RPBE predicts that Si→Rh substitution (Si in place of Rh) at the Σ3 (111)[1-10] symmetric tilt GB in CsCl-structure RhAl (A = 0.61 nm² per solute) (remark: not checked against measurements; the solute relaxes over 1 Å off that site) has a solute segregation energy to the energetically preferred site from a substitutional site in bulk RhAl (negative if bound) of -2.01 eV.

ωB97M-V without VV10//ωB97X-D3(BJ) predicts that gaseous Al(allyl) (name: (allyl)aluminium) (remark: not checked against measurements) has a mean static electronic polarisability of 11.8 Å³.

DD-PBE0 on HSE06 geometries gives a vacancy–vacancy defect pair (V(O)–V(Zr)) in ordered Hf0.5Zr0.5O2 (Pc) (polar orthorhombic phase, Hf and Zr in alternate (001) planes, charge -1, spin 1/2, on the O site with 1 Hf and 2 Zr at a mean 2.11 Å, about C1 symmetry, nucleus: Hf with 7 O at 2.04 to 2.26 Å, 2.09 Å from the atom with the most spin) (remark: this charge is never the stable one; the isotropic part lacks core polarization) an isotropic component of the ¹⁷⁷Hf hyperfine tensor of -21.7 MHz and an axial part (A∥ − A_iso)/2 of the ¹⁷⁷Hf hyperfine tensor of 0.52 MHz.

ωB97M-V//ωB97X-D3(BJ) predicts that the electron-induced dipolar dissociation of gaseous CF2I2 into F⁻ and CFI2⁺ (remark: not checked against measurements) has a 0 K thermochemical threshold energy of 9.10 eV.

ωB97X-D3(BJ) predicts that gaseous Rh(OH) (name: hydroxorhodium) has a Rh–O interatomic distance of 1.911 angstrom.

rev-vdW-DF2 predicts that cyclo[CH(SiCl3)CHCHCHCH] adsorbed on Si-terminated C54-TiSi2(111) (remark: this method missed its lab check on binding energies) has an adsorption Gibbs free energy ΔG_ads(T, p) at T = 200 °C and p = 10 Pa, harmonic approximation of 0.70 eV, an adsorption Gibbs free energy ΔG_ads(T, p) at T = 300 °C and p = 10 Pa, harmonic approximation of 1.00 eV and an adsorption Gibbs free energy ΔG_ads(T, p) at T = 400 °C and p = 10 Pa, harmonic approximation of 1.30 eV.

r²SCAN gives cleavage along the (100) plane of ZrN (Fm-3m) (cleavage across an interplanar gap of 2.29 Å, exposing Zr and N atoms on each side) an areal density of broken bonds of 19.0 per nm² and a P-wave modulus perpendicular to the plane of 541 GPa.

transition-state theory on optB88-vdW//r²SCAN+rVV10 gives (dimethylamino)trimethylsilane adsorbed on Si(100)-(2×1) surface with one OH and one H per dimer and all OH groups aligned on one side of the row (lateral cell area: 1.18 nm²) (remark: not checked against measurements) an Arrhenius desorption activation energy of the intact molecule at 250 °C of 0.87 eV, a base-10 logarithm of the rate constant for desorption of the intact molecule in s⁻¹ at 150 °C of 7.5, a base-10 logarithm of the rate constant for desorption of the intact molecule in s⁻¹ at 250 °C of 9.5, a base-10 logarithm of the rate constant for desorption of the intact molecule in s⁻¹ at 350 °C of 10.8 and a base-10 logarithm of the rate constant for desorption of the intact molecule in s⁻¹ at 450 °C of 11.8.

r²SCAN predicts that wurtzite Al0.75Sc0.25N with Si on 6.25% of the cation sites and compensating vacancies on 2.08% of the cation sites (stress-free, one quasi-random Al32Sc12Si3N48 cell, single domain) (remark: the same calculation in r2SCAN+rVV10 missed its lab check) has a piezo coefficient d33 of 13.1 pm/V, a piezo coefficient d31 of -4.5 pm/V, a piezo coefficient d15 of -2.6 pm/V and an effective piezoelectric coefficient d33,f of a clamped film along c of 8.79 pm/V.

rev-vdW-DF2 gives the cyclic adsorbate cyclo[C(CH2CH3)CH2CH2CH2CH2CH2] on a Ru(0001) slab (remark: this method missed its lab check) a formation energy ΔEf with respect to gaseous CH4 and H2 of 4.79 eV.

r²SCAN + dilute-defect thermodynamics gives a Ca antisite on the Si site in CaSi (Cmcm) (remark: not checked against measurements; uses lower magnetic states in which it wasn't relaxed) an Arrhenius formation energy at 300 °C at exact stoichiometry of 3.43 eV, an effective defect formation energy E_f,eff from the local Arrhenius slope of concentration at 300 °C, off-stoichiometric with 0.2 at.% excess Ca of 0.62 eV and an effective defect formation energy E_f,eff from the local Arrhenius slope of concentration at 300 °C, off-stoichiometric with 0.2 at.% excess Si of 5.75 eV.

scalar-relativistic Hartree-Fock predicts that an isolated system of one neutral sodium atom and one neutral germanium atom (pair energy minus the sum of the isolated-atom energies, lowest state found) (remark: not checked against measurements) has a two-body interaction energy at 0.15 Å separation of 11675.0 eV, a two-body interaction energy at 0.2 Å separation of 6741.5 eV, a two-body interaction energy at 0.25 Å separation of 4300.9 eV, a two-body interaction energy at 0.3 Å separation of 2818.9 eV, a two-body interaction energy at 0.35 Å separation of 1912.6 eV and a two-body interaction energy at 0.4 Å separation of 1338.6 eV.